Calculated properties

r²SCAN with spin-orbit coupling gives BaAg4TeSe2 [Cmcm] (temperature: 300, doping: 20) a conductivity mass with 10²⁰ electrons per cm³ at 300 K of 0.26 mₑ, a peak power factor with electrons at 300 K for 10 fs of 1.1 μW/(cm K²), a peak power factor with electrons at 300 K for 10 fs along the best axis of 1.6 μW/(cm K²), a conductivity mass with 10²⁰ holes per cm³ at 300 K of 0.45 mₑ, a peak power factor with holes at 300 K for 10 fs of 3.8 μW/(cm K²) and a peak power factor with holes at 300 K for 10 fs along the best axis of 7.9 μW/(cm K²). r²SCAN with spin-orbit coupling predicts that LiZrRhPb [F-43m] (temperature: 300, doping: 20) has a conductivity mass with 10²⁰ electrons per cm³ at 300 K of 2.42 mₑ, a peak power factor with electrons at 300 K for 10 fs of 23.5 μW/(cm K²), a peak power factor with electrons at 300 K for 10 fs along the best axis of 23.5 μW/(cm K²), a conductivity mass with 10²⁰ holes per cm³ at 300 K of 0.98 mₑ, a peak power factor with holes at 300 K for 10 fs of 60.0 μW/(cm K²) and a peak power factor with holes at 300 K for 10 fs along the best axis of 60.0 μW/(cm K²). r²SCAN with spin-orbit coupling predicts that CsMgBi [P4/nmm] (temperature: 300, doping: 20) has a conductivity mass with 10²⁰ electrons per cm³ at 300 K of 0.31 mₑ, a peak power factor with electrons at 300 K for 10 fs of 3.8 μW/(cm K²), a peak power factor with electrons at 300 K for 10 fs along the best axis of 5.0 μW/(cm K²), a conductivity mass with 10²⁰ holes per cm³ at 300 K of 0.41 mₑ, a peak power factor with holes at 300 K for 10 fs of 4.1 μW/(cm K²) and a peak power factor with holes at 300 K for 10 fs along the best axis of 5.9 μW/(cm K²).